Relaxed structures from a DFT study of an As vacancy near the interface of Al2O3 on Ga-terminated GaAs(001)

They can include metastable forms and reference structures, such as a clean host or a free molecule. Learned potentials proposed many of the starting structures, and made any amorphous part.

A periodic cell (Al56As47Ga56H2O95, charge -2, net moment 1 μB), relaxed in r2SCAN:
256
Lattice="11.3358 0 0 0 11.3358 0 -0.0466 0.1965 31.2178" pbc="T T T"
O 1.737 4.082 0.237
Ga 8.655 8.689 0.169
Ga 2.564 8.814 0.246
Ga 8.155 2.738 0.278
Ga 5.784 5.492 0.341
Ga 0.122 11.248 0.328
Ga 5.258 0.465 0.503
Ga 2.851 2.9 0.998
As 9.806 4.281 1.387
As 1.25 7.141 1.475
As 7.054 7.256 1.49
As 4.093 10.048 1.709
As 9.883 10.047 1.744
As 1.327 1.326 1.922
As 6.954 1.446 1.881
As 4.358 4.432 1.971
Ga 8.446 5.723 2.939
Ga 11.202 2.947 3.019
Ga 5.599 8.597 3.023
Ga 2.676 5.832 3.063
Ga 11.282 8.514 3.069
Ga 8.435 0.027 3.217
Ga 2.775 11.337 3.314
Ga 5.686 2.948 3.353
As 9.823 1.548 4.519
As 1.304 4.338 4.462
As 9.838 7.102 4.456
As 4.147 7.218 4.468
As 6.988 9.943 4.547
As 4.187 1.496 4.632
As 7.123 4.412 4.58
As 1.309 9.908 4.585
Ga 11.237 0.075 5.93
Ga 5.57 5.783 5.91
Ga 8.429 8.509 5.94
Ga 5.625 0.077 6.02
Ga 2.709 2.933 5.969
Ga 8.459 2.936 6.02
Ga 11.235 5.715 5.951
Ga 2.765 8.56 5.997
As 4.165 4.358 7.328
As 9.84 9.971 7.328
As 1.287 1.493 7.357
As 7.033 1.513 7.402
As 9.857 4.327 7.429
As 1.329 7.136 7.367
As 6.999 7.124 7.363
As 4.175 9.992 7.381
Ga 2.728 0.082 8.768
Ga 8.522 0.11 8.807
Ga 5.623 3.004 8.811
Ga 2.751 5.737 8.795
Ga 5.604 8.565 8.777
Ga 11.249 8.567 8.799
Ga 11.18 2.827 8.877
Ga 8.338 5.663 8.867
As 4.157 1.508 10.113
As 7.048 9.987 10.115
As 1.323 4.313 10.166
As 9.82 7.139 10.189
As 4.164 7.184 10.198
As 1.343 9.994 10.217
As 9.707 1.556 10.354
As 7.085 4.19 10.351
Ga 5.675 0.142 11.468
Ga 11.246 0.132 11.605
Ga 2.745 2.902 11.561
Ga 11.201 5.667 11.63
Ga 5.643 5.752 11.555
Ga 8.431 8.602 11.602
Ga 2.775 8.593 11.684
As 9.721 4.114 12.765
As 4.141 4.37 12.926
As 1.364 1.534 13.044
As 1.309 7.111 13.017
As 7.002 7.223 13.026
As 9.903 9.973 13.037
As 4.293 10.066 12.989
Ga 6.839 1.295 13.201
Ga 8.568 5.7 14.155
Ga 2.904 0.176 14.395
Ga 5.508 3.005 14.39
Ga 11.231 3.068 14.35
Ga 2.762 5.708 14.43
Ga -0.012 8.581 14.485
Ga 5.592 8.63 14.54
Ga 8.499 11.36 14.493
As 7.022 4.481 15.568
As 9.93 1.519 15.8
As 9.84 7.036 15.798
As 4.047 7.187 15.847
As 1.603 9.98 15.76
As 1.356 4.313 15.938
As 4.129 1.677 15.97
As 7.133 9.965 16.068
Ga 8.227 2.888 16.86
Ga 0.248 0.209 16.968
Ga 5.652 5.825 17.034
Ga 5.816 0.394 17.182
Ga 0.169 5.977 17.292
Ga 8.228 8.03 17.321
Ga 2.391 2.728 17.579
Ga 2.693 8.531 17.588
O 6.986 1.785 17.886
O 0.944 7.669 17.897
O 6.691 7.163 17.963
H 5.036 4.784 18.061
O 1.305 1.25 18.208
O 11.177 10.417 18.426
O 8.706 3.687 18.451
O 4.319 8.383 18.65
O 4.802 11.201 18.67
Al 11.149 8.706 18.79
O 11.259 5.093 18.921
O 9.468 8.005 18.855
O 2.82 3.893 19.005
O 2.307 9.995 19.238
Al 7.56 2.451 19.476
Al 5.846 7.632 19.529
Al 1.128 11.304 19.544
Al 10.033 3.885 19.663
Al 3.991 9.748 19.763
Al 5.235 0.774 20.067
O 6.399 3.787 20.086
Al 4.401 4.044 20.053
Al 1.394 4.752 20.093
O 4.964 6.082 20.238
O 6.941 0.748 20.314
O 9.134 2.324 20.324
O 1.905 6.593 20.277
O 0.342 3.176 20.352
O 7.372 6.928 20.409
O 6.094 9.3 20.459
Al 8.914 7.7 20.56
O 0.009 8.602 20.583
O 4.373 2.219 20.659
Al 7.236 5.218 20.8
O 10.912 11.298 20.775
O 9.056 4.924 20.859
O 1.87 0.892 21.017
Al 3.491 6.699 21.026
O 8.762 9.378 21.11
O 3.823 8.456 21.167
Al 7.353 10.505 21.196
O 4.307 11.011 21.172
O 3.127 4.661 21.27
Al 9.75 1.138 21.353
Al 0.603 7.079 21.397
Al 10.433 9.808 21.573
Al 0.914 2.221 21.668
O 0.334 5.3 21.656
Al 3.422 1.172 21.791
O 9.908 7.148 22.048
O 8.581 0.256 22.232
Al 5.034 9.293 22.216
Al 10.011 5.273 22.381
O 6.771 5.222 22.527
O 10.783 1.851 22.627
O 2.161 2.774 22.825
O 6.486 10.34 22.844
O 3.557 6.558 22.912
Al 2.988 4.498 23.023
O 1.069 7.693 23.013
O 6.04 7.886 23.033
O 6.685 2.126 23.26
O 9.036 3.867 23.316
Al 5.399 6.198 23.315
O 10.764 9.701 23.316
O 3.995 0.87 23.448
Al 7.245 3.811 23.504
O 4.636 4.377 23.622
O 3.738 9.424 23.598
Al 7.665 0.358 23.75
Al 10.663 7.631 23.81
Al 2.668 7.931 23.778
Al 9.852 2.466 24
O 10.645 5.837 24.024
Al 7.137 8.88 24.078
O 1.499 0.706 24.279
Al 5.342 1.64 24.267
Al 3.086 10.91 24.448
Al 0.385 10.687 24.463
Al 1.547 2.594 24.605
O 2.035 4.465 24.56
O 8.25 10.205 24.575
O 8.775 7.82 24.678
O 8.768 1.406 24.84
O 11.165 3.096 24.965
O 1.766 9.708 25.01
O 5.306 6.295 25.074
O 6.422 0.511 25.205
O 6.827 4.223 25.155
Al 5.015 4.465 25.405
Al 10.877 4.817 25.396
O 4.69 2.657 25.523
O 2.338 7.2 25.465
Al 9.486 9.391 25.498
O 11.025 8.18 25.562
O 6.114 8.97 25.62
O 10.615 10.787 25.819
O 3.986 11.406 25.934
Al 2.251 5.479 26.017
Al 1.339 8.477 26.219
O 9.395 5.137 26.327
Al 5.857 7.346 26.335
Al 7.797 1.155 26.414
O 2.033 2.318 26.37
Al 5.648 10.538 26.37
Al 8.964 7.108 26.493
Al 3.706 1.739 26.604
O 3.76 4.876 26.643
Al 7.609 4.576 26.717
O 0.629 5.247 26.737
O 7.342 6.516 26.816
O 7.92 2.786 27.039
O 8.878 8.92 27.091
Al 10.541 11.094 27.549
O 4.618 7.245 27.583
O 6.689 11.495 27.605
O 2.084 9.025 27.747
O 9.082 0.694 27.793
Al 0.862 2.308 27.765
O 6.047 4.535 27.79
O 4.822 9.848 27.844
O 0.703 0.563 28.013
O 10.671 3.167 27.985
O 9.948 6.925 27.987
Al 10.399 5.183 28.096
O 4.348 1.683 28.221
Al 4.505 5.548 28.261
Al 9.012 2.653 28.429
Al 3.74 8.543 28.386
O 11.006 9.705 28.506
O 8.618 4.521 28.735
Al 9.651 8.554 28.767
Al 4.815 11.315 28.782
Al 1.418 10.354 28.923
O 1.863 2.85 29.107
O 3.011 5.41 29.091
Al 7.685 11.456 29.221
Al 6.941 4.854 29.292
O 3.011 11.3 29.288
Al 3.129 1.727 29.539
O 0.091 5.347 29.579
O 5.667 6.023 29.735
O 8.419 9.841 29.705
Al 1.709 4.587 29.787
O 8.277 1.846 29.872
O 3.501 8.494 30.061
O 6.002 11.447 30.082
H 10.773 0.942 30.395
O 9.773 7.722 30.461
O 1.167 10.138 30.702
O 6.891 4.209 30.919
O 3.936 1.972 31.056
Ga 10.848 6.254 31.151

A periodic cell (Al56As47Ga56H2O95, charge -1), relaxed in r2SCAN:
256
Lattice="11.3358 0 0 0 11.3358 0 -0.0466 0.1965 31.2178" pbc="T T T"
O 1.739 4.086 0.247
Ga 8.673 8.698 0.176
Ga 2.573 8.823 0.25
Ga 8.167 2.74 0.281
Ga 5.801 5.505 0.342
Ga 0.137 11.259 0.335
Ga 5.268 0.477 0.506
Ga 2.865 2.91 0.998
As 9.819 4.292 1.409
As 1.263 7.155 1.499
As 7.069 7.268 1.506
As 4.105 10.057 1.725
As 9.899 10.06 1.758
As 1.343 1.338 1.936
As 6.965 1.463 1.903
As 4.37 4.448 1.974
Ga 11.227 2.964 3.032
Ga 8.463 5.742 2.955
Ga 5.617 8.612 3.039
Ga 2.703 5.85 3.081
Ga 11.3 8.538 3.089
Ga 8.453 0.037 3.234
Ga 2.789 11.354 3.329
Ga 5.705 2.985 3.367
As 9.843 1.566 4.541
As 1.34 4.348 4.489
As 9.852 7.126 4.483
As 4.174 7.237 4.505
As 4.219 1.509 4.642
As 7.131 4.458 4.618
As 1.324 9.935 4.622
As 7.013 9.945 4.578
Ga 11.27 5.746 5.947
Ga 5.649 0.089 6.029
Ga 11.252 0.105 5.968
Ga 2.765 2.95 5.987
Ga 8.464 2.953 6.02
Ga 5.606 5.845 5.984
Ga 8.447 8.511 5.99
Ga 2.796 8.593 6.022
As 1.354 1.506 7.387
As 7.051 1.528 7.426
As 4.224 4.367 7.378
As 9.866 4.357 7.415
As 1.357 7.161 7.379
As 4.222 10.015 7.422
As 9.834 10.005 7.374
As 7.014 7.189 7.504
Ga 2.796 0.091 8.818
Ga 11.264 2.922 8.805
Ga 2.81 5.784 8.79
Ga 11.271 8.595 8.794
Ga 8.446 0.078 8.856
Ga 5.628 2.954 8.863
Ga 8.408 5.664 8.916
Ga 5.647 8.716 8.949
As 1.328 4.393 10.138
As 4.166 1.546 10.23
As 9.909 1.465 10.233
As 4.23 7.177 10.236
As 9.799 7.22 10.207
As 1.415 9.963 10.213
As 7.104 4.152 10.426
As 6.963 10.257 10.418
Ga 2.686 2.969 11.541
Ga 5.651 5.737 11.635
Ga 11.269 5.801 11.557
Ga 8.388 8.671 11.627
Ga 0.024 11.396 11.613
Ga 2.817 8.575 11.692
Ga 8.509 2.469 12.036
Ga 5.545 0.547 12.068
As 4.118 4.338 12.928
As 9.929 4.3 12.92
As 1.325 7.139 13.047
As 9.907 9.999 13.013
As 1.382 1.538 13.052
As 6.994 7.245 13.055
As 4.251 10.047 13.055
Ga 5.394 2.564 14.036
Ga 8.554 0.418 14.073
Ga 8.447 5.673 14.231
Ga 2.843 0.115 14.445
Ga 2.799 5.716 14.442
Ga -0.008 3.038 14.456
Ga 11.257 8.571 14.503
Ga 5.594 8.669 14.589
As 6.873 4.224 15.349
As 9.898 1.559 15.797
As 9.801 6.992 15.798
As 1.531 9.936 15.773
As 4.042 7.207 15.86
As 7.196 10.108 15.882
As 4.101 1.606 15.951
As 1.407 4.345 15.966
Ga 8.164 2.902 16.84
Ga 5.645 5.751 16.921
Ga 0.204 0.19 16.954
Ga 5.819 0.362 17.152
Ga 0.151 5.975 17.3
Ga 8.194 8.073 17.257
Ga 2.395 2.711 17.575
Ga 2.65 8.55 17.637
O 6.961 1.775 17.868
O 6.679 7.145 17.858
O 0.895 7.67 17.893
H 5.12 4.731 18.002
O 1.286 1.234 18.172
O 8.666 3.703 18.418
O 11.158 10.416 18.425
O 4.31 8.362 18.628
O 4.809 11.182 18.646
O 9.411 8.033 18.82
Al 11.095 8.705 18.782
O 11.24 5.076 18.907
O 2.83 3.879 18.984
O 2.319 9.975 19.199
Al 7.537 2.428 19.46
Al 5.829 7.587 19.46
Al 1.123 11.287 19.53
Al 10.012 3.865 19.636
Al 4.02 9.728 19.754
Al 5.218 0.768 20.046
O 6.382 3.764 20.075
Al 4.388 4.032 20.055
Al 1.379 4.738 20.095
O 4.926 6.048 20.184
O 6.924 0.74 20.298
O 9.136 2.289 20.258
O 0.337 3.161 20.329
O 1.883 6.583 20.26
O 7.349 6.891 20.342
O 6.074 9.278 20.419
Al 8.878 7.693 20.535
O 4.355 2.207 20.648
O -0.028 8.586 20.566
O 9.042 4.888 20.844
Al 7.231 5.189 20.781
O 10.903 11.278 20.772
O 1.861 0.877 20.992
Al 3.472 6.687 21.006
O 8.735 9.363 21.104
O 4.297 11 21.149
O 3.812 8.44 21.15
Al 7.328 10.493 21.18
Al 9.736 1.126 21.331
O 3.096 4.644 21.256
Al 0.577 7.066 21.384
O 0.313 5.286 21.641
Al 10.406 9.794 21.573
Al 0.901 2.206 21.652
Al 3.409 1.156 21.781
O 9.876 7.127 22.026
O 8.564 0.249 22.214
Al 5.02 9.267 22.21
Al 9.991 5.257 22.369
O 6.756 5.21 22.506
O 10.762 1.851 22.603
O 2.149 2.754 22.812
O 6.469 10.322 22.826
O 3.544 6.544 22.892
Al 2.974 4.481 23.013
O 1.048 7.679 22.998
O 6.033 7.869 23.018
O 6.67 2.111 23.252
O 9.015 3.855 23.304
Al 5.386 6.184 23.305
O 10.746 9.684 23.313
O 3.983 0.848 23.436
Al 7.225 3.799 23.494
O 4.627 4.366 23.604
O 3.722 9.404 23.585
Al 7.655 0.349 23.74
Al 10.643 7.617 23.807
Al 2.649 7.913 23.766
Al 9.839 2.457 23.987
O 10.629 5.822 24.012
Al 7.128 8.866 24.068
O 1.483 0.692 24.269
Al 5.328 1.619 24.26
Al 3.074 10.893 24.44
Al 0.372 10.672 24.459
Al 1.534 2.578 24.599
O 2.031 4.447 24.553
O 8.239 10.192 24.56
O 8.766 7.809 24.673
O 8.759 1.395 24.831
O 11.153 3.088 24.951
O 1.754 9.694 25.004
O 6.81 4.211 25.148
O 5.29 6.284 25.062
O 6.415 0.499 25.201
Al 4.996 4.453 25.39
Al 10.864 4.808 25.391
O 4.671 2.644 25.508
O 2.327 7.186 25.454
Al 9.473 9.381 25.494
O 11.014 8.166 25.56
O 6.103 8.958 25.61
O 10.603 10.776 25.818
O 3.978 11.392 25.925
Al 2.244 5.465 26.009
Al 1.332 8.464 26.215
O 9.385 5.13 26.326
Al 5.845 7.334 26.326
Al 7.79 1.151 26.411
O 2.022 2.306 26.366
Al 5.641 10.526 26.366
Al 8.956 7.097 26.495
Al 3.696 1.726 26.597
O 3.755 4.866 26.641
Al 7.596 4.569 26.706
O 0.622 5.238 26.73
O 7.331 6.505 26.805
O 7.92 2.782 27.037
O 8.871 8.911 27.092
Al 10.537 11.085 27.548
O 4.612 7.234 27.581
O 6.681 11.49 27.607
O 2.081 9.015 27.745
O 9.076 0.686 27.798
Al 0.86 2.299 27.768
O 6.051 4.526 27.802
O 4.821 9.841 27.845
O 0.698 0.554 28.017
O 10.672 3.162 27.987
O 9.937 6.916 27.993
Al 10.398 5.175 28.1
O 4.345 1.676 28.213
Al 4.51 5.538 28.26
Al 9.011 2.652 28.429
Al 3.737 8.536 28.387
O 11.004 9.698 28.51
O 8.627 4.513 28.748
Al 9.651 8.547 28.767
Al 4.824 11.313 28.777
Al 1.419 10.349 28.922
O 1.86 2.841 29.114
O 3.029 5.388 29.108
Al 7.69 11.455 29.22
Al 6.951 4.855 29.297
O 3.017 11.294 29.294
Al 3.134 1.722 29.538
O 0.097 5.347 29.584
O 5.683 6.03 29.739
O 8.423 9.84 29.715
Al 1.713 4.578 29.792
O 8.283 1.846 29.879
O 3.499 8.49 30.065
O 6.005 11.453 30.088
H 10.785 0.962 30.413
O 9.786 7.725 30.472
O 1.171 10.142 30.709
O 6.908 4.22 30.932
O 3.941 1.976 31.059
Ga 10.861 6.257 31.155

A periodic cell (Al56As47Ga56H2O95, charge -1), relaxed in r2SCAN:
256
Lattice="11.3358 0 0 0 11.3358 0 -0.0466 0.1965 31.2178" pbc="T T T"
O 1.73 4.082 0.246
Ga 8.653 8.69 0.167
Ga 2.563 8.814 0.244
Ga 8.153 2.736 0.275
Ga 5.781 5.493 0.336
Ga 0.12 11.248 0.324
Ga 5.256 0.464 0.5
Ga 2.849 2.898 0.995
As 9.803 4.282 1.387
As 1.247 7.143 1.475
As 7.051 7.256 1.489
As 4.09 10.049 1.71
As 9.881 10.048 1.743
As 1.323 1.326 1.921
As 6.95 1.448 1.882
As 4.355 4.433 1.967
Ga 8.443 5.726 2.931
Ga 11.201 2.951 3.009
Ga 5.596 8.597 3.016
Ga 2.673 5.832 3.052
Ga 11.278 8.517 3.062
Ga 8.431 0.028 3.21
Ga 5.682 2.95 3.347
Ga 2.771 11.338 3.309
As 9.82 1.55 4.513
As 1.302 4.34 4.459
As 9.835 7.106 4.454
As 4.143 7.218 4.464
As 6.983 9.943 4.545
As 4.181 1.498 4.629
As 7.12 4.414 4.575
As 1.305 9.909 4.584
Ga 11.232 0.079 5.919
Ga 11.235 5.721 5.939
Ga 5.567 5.786 5.9
Ga 8.426 8.511 5.933
Ga 5.616 0.074 6.006
Ga 2.704 2.936 5.961
Ga 8.457 2.938 6.005
Ga 2.761 8.561 5.987
As 4.161 4.363 7.322
As 9.839 9.975 7.326
As 1.279 1.495 7.354
As 7.027 1.514 7.386
As 9.855 4.332 7.417
As 1.328 7.14 7.363
As 6.995 7.125 7.361
As 4.168 9.991 7.377
Ga 2.717 0.08 8.758
Ga 8.504 0.112 8.792
Ga 5.617 2.997 8.792
Ga 2.75 5.74 8.787
Ga 5.599 8.566 8.769
Ga 11.245 8.569 8.792
Ga 11.179 2.844 8.864
Ga 8.346 5.666 8.855
As 4.147 1.512 10.097
As 7.044 9.989 10.108
As 1.322 4.319 10.16
As 9.819 7.143 10.186
As 4.166 7.181 10.195
As 1.334 9.998 10.216
As 9.71 1.551 10.338
As 7.077 4.191 10.333
Ga 5.658 0.148 11.449
Ga 2.739 2.9 11.548
Ga 11.248 0.137 11.626
Ga 11.201 5.67 11.624
Ga 5.649 5.757 11.569
Ga 8.426 8.605 11.591
Ga 2.777 8.597 11.685
As 9.724 4.11 12.753
As 4.149 4.36 12.913
As 1.368 1.542 13.045
As 1.313 7.112 13.011
As 7.008 7.229 13.024
As 9.89 9.981 13.033
As 4.299 10.072 12.98
Ga 6.884 1.316 13.135
Ga 8.578 5.705 14.148
Ga 2.909 0.175 14.39
Ga 5.503 3.025 14.42
Ga 11.239 3.081 14.35
Ga 2.778 5.718 14.452
Ga -0.01 8.584 14.5
Ga 5.595 8.639 14.535
Ga 8.515 11.374 14.529
As 7.033 4.489 15.559
As 9.946 1.536 15.806
As 9.848 7.033 15.798
As 4.048 7.219 15.847
As 1.609 9.98 15.754
As 1.363 4.319 15.939
As 4.14 1.668 15.96
As 7.132 9.97 16.064
Ga 8.236 2.902 16.869
Ga 0.262 0.211 16.972
Ga 5.646 5.843 17.028
Ga 5.831 0.401 17.195
Ga 0.181 5.985 17.307
Ga 8.234 8.023 17.327
Ga 2.393 2.738 17.591
Ga 2.677 8.58 17.651
O 7.001 1.791 17.877
O 0.937 7.682 17.901
H 5.039 4.789 18.032
O 6.693 7.166 17.957
O 1.326 1.245 18.203
O 11.195 10.416 18.423
O 8.711 3.702 18.451
O 4.33 8.387 18.645
O 4.81 11.223 18.674
Al 11.135 8.707 18.8
O 11.267 5.095 18.922
O 9.459 8.006 18.858
O 2.836 3.898 19.002
O 2.337 9.988 19.217
Al 7.561 2.449 19.481
Al 5.843 7.625 19.533
Al 1.141 11.297 19.55
Al 10.039 3.885 19.667
Al 4.034 9.752 19.774
Al 5.23 0.792 20.083
O 6.399 3.788 20.078
Al 4.4 4.053 20.072
Al 1.398 4.757 20.112
O 4.947 6.071 20.229
O 6.939 0.759 20.311
O 9.142 2.32 20.312
O 0.352 3.175 20.347
O 1.9 6.603 20.281
O 7.363 6.921 20.407
O 6.088 9.309 20.44
Al 8.904 7.696 20.57
O 0.005 8.607 20.585
O 4.368 2.232 20.677
Al 7.242 5.21 20.804
O 10.912 11.294 20.77
O 9.059 4.921 20.859
O 1.872 0.885 21.012
Al 3.485 6.704 21.034
O 8.756 9.376 21.108
O 3.838 8.457 21.164
Al 7.348 10.509 21.196
O 4.306 11.021 21.175
O 3.106 4.661 21.273
Al 9.75 1.136 21.35
Al 0.595 7.081 21.405
Al 10.425 9.81 21.581
Al 0.913 2.215 21.667
O 0.33 5.299 21.656
Al 3.414 1.181 21.808
O 9.907 7.145 22.047
O 8.579 0.254 22.227
Al 5.033 9.287 22.236
Al 10.009 5.269 22.387
O 6.769 5.215 22.525
O 10.782 1.851 22.622
O 2.169 2.758 22.821
O 6.484 10.337 22.839
O 3.555 6.561 22.913
Al 2.985 4.492 23.028
O 1.065 7.691 23.018
O 6.044 7.88 23.032
O 6.683 2.119 23.26
O 9.034 3.861 23.314
Al 5.398 6.193 23.32
O 10.762 9.699 23.319
O 3.996 0.86 23.456
Al 7.243 3.804 23.506
O 4.635 4.377 23.62
O 3.736 9.417 23.603
Al 7.666 0.353 23.752
Al 10.66 7.627 23.819
Al 2.662 7.927 23.791
Al 9.851 2.461 24.001
O 10.643 5.832 24.026
Al 7.143 8.868 24.084
O 1.498 0.699 24.281
Al 5.344 1.631 24.273
Al 0.385 10.68 24.47
Al 3.085 10.904 24.456
Al 1.546 2.584 24.61
O 2.033 4.455 24.559
O 8.252 10.197 24.569
O 8.775 7.814 24.679
O 8.768 1.4 24.839
O 11.164 3.09 24.963
O 1.766 9.698 25.014
O 5.303 6.292 25.076
O 6.425 0.503 25.207
O 6.824 4.219 25.155
Al 5.012 4.461 25.407
Al 10.874 4.811 25.399
O 4.688 2.653 25.522
O 2.333 7.192 25.471
Al 9.485 9.388 25.504
O 11.023 8.177 25.567
O 6.115 8.963 25.621
O 10.613 10.783 25.824
O 3.988 11.401 25.94
Al 2.248 5.47 26.019
Al 1.336 8.47 26.228
O 9.392 5.133 26.328
Al 5.855 7.341 26.34
Al 7.796 1.152 26.418
O 2.033 2.313 26.374
Al 5.649 10.53 26.374
Al 8.962 7.102 26.498
Al 3.707 1.736 26.607
O 3.758 4.87 26.645
Al 7.607 4.572 26.717
O 0.628 5.24 26.739
O 7.34 6.51 26.818
O 7.922 2.783 27.039
O 8.874 8.914 27.094
O 4.614 7.238 27.585
Al 10.541 11.092 27.554
O 6.686 11.493 27.61
O 9.08 0.69 27.798
Al 0.863 2.304 27.77
O 6.047 4.53 27.793
O 2.085 9.02 27.753
O 4.825 9.841 27.848
O 0.703 0.559 28.017
O 10.672 3.164 27.988
O 9.947 6.92 27.99
Al 10.4 5.178 28.098
O 4.35 1.68 28.224
Al 4.505 5.542 28.262
Al 9.012 2.652 28.431
Al 3.741 8.538 28.392
O 11.006 9.701 28.508
O 8.62 4.517 28.741
Al 9.652 8.55 28.768
Al 4.82 11.312 28.78
Al 1.42 10.352 28.923
O 1.861 2.844 29.115
O 3.019 5.396 29.104
Al 7.686 11.454 29.223
Al 6.943 4.854 29.292
O 3.015 11.294 29.291
Al 3.131 1.722 29.54
O 0.093 5.344 29.582
O 5.672 6.026 29.734
O 8.419 9.839 29.709
Al 1.709 4.581 29.792
O 8.278 1.844 29.876
O 3.505 8.487 30.068
O 6.003 11.446 30.086
H 10.766 0.945 30.398
O 9.773 7.72 30.465
O 1.167 10.138 30.705
O 6.89 4.211 30.922
O 3.933 1.969 31.061
Ga 10.846 6.252 31.147
